DFT results

With DFT-r2SCAN, we obtain for the Zr-Tc-Al compound Zr3Tc2Al (#123) a ΔH_f of -0.5 eV/atom.
With DFT-r2SCAN, we obtain for YRuGe (I4/mmm) a ΔH_f of -0.8 eV/atom.
Calculations on Ag2GeF8 (C2/m) with r²SCAN+rVV10 yield a ΔH_f of -1.9 eV/atom.
Calculations on ZrWAl (R-3m) with DFT-r2SCAN yield a ΔH_f of -0.3 eV/atom.
Calculations on Cs2Nb3O5F7 (#15) with DFT-r2SCAN yield a ΔH_f of -3.2 eV/atom.
With DFT-r2SCAN, we obtain for MoNi6Zn (Pmm2) a ΔH_f of -0.1 eV/atom.
With r²SCAN+rVV10, we obtain for LaSbSe (Imm2) a ΔH_f of -1.8 eV/atom.
With DFT-r2SCAN, we obtain for Ti3CoNi2 (P-3m1) a ΔH_f of -0.3 eV/atom.
Calculations on the Pd-In compound Pd5In2 (#62) with DFT-r2SCAN yield a ΔH_f of -0.5 eV/atom.
With r²SCAN+rVV10, we obtain for Ra2SbI (#166) a ΔH_f of -1.6 eV/atom.
With DFT-r2SCAN, we obtain for the Ba-Cu-Al compound Ba2CuAl (#38) a ΔH_f of -0.1 eV/atom.
Calculations on the Mg-Ir-Sn compound MgIrSn (#216) with DFT-r2SCAN yield a ΔH_f of -0.4 eV/atom.
Calculations on the Sc-Rh-Cu-Ga compound Sc4Rh2CuGa (#166) with DFT-r2SCAN yield a ΔH_f of -0.7 eV/atom.
With DFT-r2SCAN, we obtain for the Sc-Pt-Al compound ScPtAl2 (#63) a ΔH_f of -1.0 eV/atom.
With DFT-r2SCAN, we obtain for yttrium scandium hafnium phosphide (YScHf2P4) (#10) a ΔH_f of -1.6 eV/atom.
With r²SCAN+rVV10, we obtain for C8H6Cl2CuN2 (C2/m) a ΔH_f of -0.1 eV/atom.
With DFT-r2SCAN, we obtain for the Ta-V-W-Mo compound TaVW4Mo2 (#115) a ΔH_f of -0.1 eV/atom.
With r²SCAN+rVV10, we obtain for C12H18Cl2N2O2 (#2) a ΔH_f of -0.3 eV/atom.
Calculations on Ru2SnGe (P4/mmm) with DFT-r2SCAN yield a ΔH_f of -0.1 eV/atom.
Calculations on thallium magnesium vanadium oxide (TlMgVO4) (#216) with DFT-r2SCAN yield a ΔH_f of -2.3 eV/atom.
With DFT-r2SCAN, we obtain for Sr4GeSb (C2/c) a ΔH_f of -0.8 eV/atom.
Calculations on barium arsenide (BaAs3) (#12) with r²SCAN+rVV10 yield a ΔH_f of -0.8 eV/atom.
With DFT-r2SCAN, we obtain for silver gallium antimonide (Ag6GaSb) (#123) a ΔH_f of 0.0 eV/atom.
Calculations on barium palladium germanide (Ba2PdGe) (#38) with DFT-r2SCAN yield a ΔH_f of -0.7 eV/atom.